Calculated properties

We ran r²SCAN-D4//ωB97X-D3(BJ) on the product complex of the gas-phase reaction Si(CH3)3(NHSi(CH3)3) + Si(OH)3(Si(OH)3) → Si(CH3)3(Si(OH)3) + Si(CH3)3(NHSi(OH)3) (singlet; second reactant: a molecular model of an oxygen vacancy, which is an Si-Si bond; surface modeled: silica) (remark: not checked against measurements) and found that its ΔH_298 with respect to the isolated reactants is -75.3 kJ mol⁻¹.
When the reaction O-H* + MoO2Cl2 → O-MoO2Cl* + HCl at a full inhibitor layer of butanoic acid (bound by nPrCOOH + OH* → C4H7O2* + H2O; 3.4 per nm²), less one molecule per cell, on amorphous SiO2 surface with an OH density of 4.1 nm⁻² (1.45 nm² supercell, gas pressure 10 Pa) is calculated with transition-state theory on r²SCAN+rVV10 (remark: not checked against measurements; one patch of a glass that a learned potential made; the slab has a lower form; with estimated vibrations), the log₁₀ of the net reaction rate per surface site (s⁻¹) at 250 °C, side reactions ignored is 2.8, the log₁₀ of the net reaction rate per surface site (s⁻¹) at 400 °C, side reactions ignored is 2.0 and the log₁₀ of the net reaction rate per surface site (s⁻¹) at 550 °C, side reactions ignored is 1.5.
We ran LAK on r²SCAN geometries on Ge-substituted β-Ga2O3 (C2/m, Ge on Ga sites, Ge/(Ge+Ga) = 4.17 at.%, 1.6×10²¹ cm⁻³) (uncharged dopants in a regular array, each next to 4 oxygen atoms, r2SCAN lattice as before doping, mirror-only site symmetry, SOC ignored) (remark: the same calculation in HSE06 missed its lab check; another form is close in energy, and other methods may prefer it) and found that its computed electron-induced band gap change in the pristine host (jellium model, equal carrier density) is -0.009 eV, its optical bandgap increase of the undoped host with as many excess electrons in a homogeneous neutralizing background is 1.345 eV, its optical effective mass of the undoped host with the same number of electrons added in a jellium background is 0.482 m_e and its unscreened plasma frequency of the undoped host with the same number of electrons in a jellium background is 2.13 eV.
When Si–N bond rupture upon HF attack on the silicon nitride model compound Si(NH2)(OH)2-N(SiH3)2 in aqueous media (associative pathway, 3 additional explicit waters, etchant concentration 1 mol/L) is calculated with LC-ωPBE-D3(BJ)/SMD//B3LYP-D4 (remark: this method missed its lab check; in ωB97M-V/SMD it lies below a neighboring minimum, so is no barrier from that side), the free energy of the hydrogen-transfer transition state TS2 with respect to the isolated reactants at 25 °C is 37.3 kJ mol⁻¹ and the ΔG(TS3, 2 H transfers) vs. separated reactants at 25 °C is 41.3 kJ mol⁻¹.
We ran B2GP-PLYP-D3(BJ)//ωB97X-D3(BJ) on dissociative ionization of gaseous CH3CHFCH3 to CH3CHF⁺ + CH3 + 2e⁻ by electron impact (parent molecule: 2-fluoropropane) (remark: this method's mean absolute error is over its lab check's limit) and found that its minimum energy thermochemically required for the reaction at 0 K is 11.65 eV.
When a V_O complex with 2 N replacing 2 neighboring O, near the a-Al2O3/a-InGaZnO4 interface (depth in a-InGaZnO4 = 6.4 Å, relative to interface 1) is calculated with HSE06 (remark: one site in one model; includes a wider rearrangement of the stack; an unsure charge correction; this method missed its lab check), the defect level (+4/+3) above E_V of a-InGaZnO4 is 1.52 eV.
When CH adsorbed on Ir(111) with an O precoverage of 7.8 nm⁻² (supercell area of 1.03 nm²) is calculated with rev-vdW-DF2, the shortest interfacial C–Ir bond, adsorbate C to surface Ir is 2.01 Å and the intramolecular C–H bond length of the adsorbed species is 1.10 Å.
When C replacing N (C_N) in GaN (gallium nitride) is calculated with r2SCAN, the distance between C and its nearest neighbor Ga in the 0 charge state is 1.95 Å and the carbon displacement from the lattice site in the 0 charge state is 0.03 Å.
When an O atom (bonded to 3 In and 1 Zn; 3.80 Å from the defect) at interstitial H (charge -1; as a hydroxyl; nearest metals Ga at 2.3 Å, In at 2.4 Å, In at 2.6 Å, Zn at 2.7 Å and In at 2.9 Å) in amorphous mixed oxide of indium, gallium and zinc in the atomic proportions 2:1:2 is calculated with HSE06 on r²SCAN geometries (remark: such values missed their lab check; a learned potential made the glass; metals trap two of the electrons, and in HSE06 such forms are almost never as stable as charge +1), the ¹⁷O quadrupole coupling C_Q (eQV_zz/h) is 2.50 MHz.
When the aqueous reaction HF + GeH(OH)(GeH3)2 → H2 + GeF(OH)(GeH3)2 (undissociated molecules at 1 mol/L in pure water, no explicit solvent) is calculated with ωB97M-V/SMD//B3LYP-D4 (remark: checked against only a few measurements; the continuum hydrates HF too weakly), the reaction free energy at 25 °C is -52.0 kJ mol⁻¹ and the electronic reaction energy ΔE is -48.3 kJ mol⁻¹.
We ran r²SCAN+rVV10 on Mg/Nb co-doped rocksalt GaN with 33.3% Mg and 16.7% Nb on the cation sites (fully relaxed Ga24Mg16Nb8N48 supercell, one special quasi-random structure) and found that its cell volume per cation is 19.90 Å^3.
When monoclinic (P21/c) Hf0.5Zr0.5O2 with Gd on 6.25% and Ce on 3.12% of cation sites and compensating vacancies on 1.56% of O sites (fully relaxed Zr15Hf14Gd2CeO63 supercell, one special quasi-random structure) is calculated with r²SCAN+rVV10, the mean Bader net atomic charge on gadolinium is 2.20 e, the mean Bader net atomic charge on hafnium is 2.72 e, the mean Bader net atomic charge on zirconium is 2.68 e, the mean Bader net atomic charge on cerium is 2.39 e and the mean Bader net atomic charge on oxygen is -1.35 e.